Simulation summary

[vdW-DF-cx] Nb2Br7Cl [Cm]: ΔH_f = -1.50 eV per atom
[rev-vdW-DF2] AuSn2 [I4/mmm], (001) surface, 19.4 Å film: work function Φ = 4.32 eV
[PBEsol] W2Mo [Fmmm]: near-Fermi-level density of states (DOS, window half-width ≈ 0.2 eV) = 0.491 states/eV per atom, mean magnitude of the group velocity on the Fermi surface = 7.861 10⁵ m/s
[PBE] RuCoCuAl3 [Amm2], (010) facet, 4.1 Å film (remark: doubtful): largest local magnetic moment (spin contribution) = 0.442 μB
[PBE] BeGeAs2 [P3m1], (11-20) facet, 7.6 Å film (remark: doubtful: it includes the strain energy of another functional's geometry): surface energy γ = 0.61 J/m²
[AM05] CdSe [Fm-3m], (001) surface, 11.3 Å film (remark: doubtful: it includes the strain energy of another functional's geometry): surface energy γ = 0.29 J/m²
[LDA] In2AlAs2Sb [P3m1], neutral indium vacancy defect (VIn) (next to 4 As), 24-atom cell, from the pure elements (remark: doubtful: it includes the strain energy of another functional's geometry): formation energy E_f = 3.03 eV
[r²SCAN+D3(BJ)] BiSbSTe2 [R3m]: cell parameter a = 4.203 Å, c lattice constant = 30.16 Å
[HSE06@PBE] CdBiO2Cl [P21/m], sheet, 1 layer: computed energy band gap = 4.26 eV
[LAK] MgAgAs-type ScAuSn, (110) facet, 11.5 Å film (remark: doubtful: it includes the strain energy of another functional's geometry): surface energy γ = 1.21 J/m²
[rev-vdW-DF2] Cr2Se2Te [R3m], nanosheet, 1 layer: computed energy band gap = 0.15 eV
[PBEsol] CoPtSi2 [Pmn21], neutral cobalt-on-silicon antisite (CoSi) (site 1 of 2), 32-atom cell: near-Fermi-level density of states (DOS, window half-width ≈ 0.4 eV) = 0.406 states/eV per atom, DOS spin polarization near E_F = -16.25 %, total spin magnetic moment of the cell = 3.329 μB, largest local magnetic moment (spin contribution) = 1.837 μB
[LDA] Sn2GeSi [Pmm2]: cell parameter a = 4.190 Å, unit cell dimension b = 4.250 Å, c lattice constant = 6.044 Å, volumetric mass density = 5.217 g/cm3, ⟨d_NN⟩ = 2.528 Å, mean nearest-neighbour (NN) distance of tin for a coordination number of 4 = 2.670 Å
[PET-OMAD-S+D3(BJ) (machine-learned potential)] Ga2SeS [P3m1], nanosheet, 2 layers: cleavage energy = 0.48 J/m²
[r2SCAN] ferroelectric NaNO2, (010) facet, 13.5 Å film: ionization potential (IP) = 6.59 eV
[PBEsol+D3] InGaSb2 [P3m1] (remark: doubtful): Hill-averaged shear modulus G_H = 21.94 GPa, VRH-averaged elastic modulus E = 57.32 GPa, elastic stiffness constant C11 = 77.69 GPa, elastic stiffness constant C12 = 40.73 GPa, elastic stiffness constant C13 = 25.62 GPa, elastic stiffness constant C33 = 105.5 GPa
[PBE] HfSn3S7Se [P3m1], neutral selenium-on-sulfur antisite (SeS) (site 4 of 7), 36-atom cell, from the pure elements (remark: doubtful: it includes the strain energy of another functional's geometry): formation energy E_f = 0.15 eV
[LDA] Hf2ZrTiO8 [I-4], neutral H interstitial, 24-atom cell: computed electronic gap between occupied and empty levels = 0.000 eV
[PBE] GaAlP2 [R3m]: average volume per atom = 20.9 Å3/atom
[PET-MAD-S 1.6 (machine-learned potential)] Nb2VC3 [Immm]: average volume per atom = 10.6 Å3/atom
[PET-MAD-S 1.6 (machine-learned potential)] GaAlN2 [P3m1], (11-20) surface, 6.3 Å film: surface energy γ = 2.16 J/m²
[PBEsol] Hf2WTiO8 [Cmmm], neutral oxygen vacancy defect (VO) (next to 2 Hf and 1 Ti), 24-atom cell: near-Fermi-level density of states (DOS, window half-width ≈ 0.4 eV) = 0.529 states/eV per atom
[PBE] MgC2 [I4/mmm], phosphorus dopant on a carbon site (PC), 1 in 16: cell parameter a = 3.578 Å, c lattice constant = 5.778 Å, average nearest-neighbor distance at the doped site = 1.606 Å, volumetric strain based on volume per atom = -1.082 %
[LDA] CdHgZn2Se3S [Pm]: ΔH_f = -0.52 eV per atom